Calculated properties

formula; space group; method; result
TiIrPtGa; I-4m2; DFT-r2SCAN; "minimum Ir–Ga interatomic distance 2.71 Å; minimum Ti–Ir interatomic distance 2.71 Å; minimum Ti–Pt interatomic distance 2.71 Å"
ordered Ba0.5Ca0.5AgAu; P-3m1; DFT-r2SCAN; "minimum Ag–Au interatomic distance 2.76 Å; minimum Ca–Ag interatomic distance 3.16 Å; minimum Ba–Au interatomic distance 3.58 Å"
RbNpWO6; Imma; DFT-r2SCAN; "minimum W–O interatomic distance 1.91 Å; minimum Np–O interatomic distance 2.10 Å; minimum Rb–O interatomic distance 3.29 Å"
Y12Fe3In2; I4/mmm; DFT-r2SCAN; "smallest iron–iron separation d_min 2.33 Å; minimum Y–Fe interatomic distance 2.90 Å; minimum Y–In interatomic distance 3.15 Å"
Ni3RhTe8; C2/m; r²SCAN+rVV10; "minimum Ni–Te interatomic distance 2.57 Å; minimum Rh–Te interatomic distance 2.62 Å"
Ni4S; P-421c; DFT-r2SCAN; minimum Ni–S interatomic distance 2.17 Å
Zr3RhPd2Al3; P-62m; DFT-r2SCAN; "minimum Rh–Al interatomic distance 2.54 Å; minimum Pd–Al interatomic distance 2.69 Å; minimum Zr–Pd interatomic distance 2.82 Å"
CsBiNb2O7; Pmc2_1; DFT-r2SCAN; "minimum Nb–O interatomic distance 1.76 Å; minimum Bi–O interatomic distance 2.19 Å; minimum Cs–O interatomic distance 3.08 Å"
KMgPuCl6; P-31c; r²SCAN+U; "minimum Mg–Cl interatomic distance 2.52 Å; minimum Pu–Cl interatomic distance 2.74 Å; minimum K–Cl interatomic distance 3.15 Å"
Cu3Ni2RhO6; C2/m; r²SCAN+U; "minimum Cu–O interatomic distance 1.80 Å; minimum Rh–O interatomic distance 2.00 Å; minimum Ni–O interatomic distance 2.03 Å"
neodymium pyrosilicate; P2_1/c; DFT-r2SCAN; "minimum Si–O interatomic distance 1.60 Å; minimum Nd–O interatomic distance 2.35 Å"
Rh3Zn2Sn; P4/mmm; DFT-r2SCAN; "minimum Rh–Zn interatomic distance 2.59 Å; minimum Rh–Sn interatomic distance 2.69 Å"
CeGdNi2As2; P-3m1; DFT-r2SCAN; "minimum Ni–As interatomic distance 2.35 Å; minimum Gd–As interatomic distance 3.03 Å; minimum Ce–Ni interatomic distance 3.06 Å"
CsMgPO4; P21/c; DFT-r2SCAN; "minimum P–O interatomic distance 1.53 Å; minimum Mg–O interatomic distance 1.91 Å; minimum Cs–O interatomic distance 3.06 Å"
ZnFeSiO4; Cmcm; r²SCAN+U; "minimum Si–O interatomic distance 1.63 Å; minimum Zn–O interatomic distance 1.92 Å; minimum Fe–O interatomic distance 2.07 Å"
Ra5HO4; C2/m; DFT-r2SCAN; "minimum Ra–O interatomic distance 2.73 Å; minimum Ra–H interatomic distance 2.95 Å"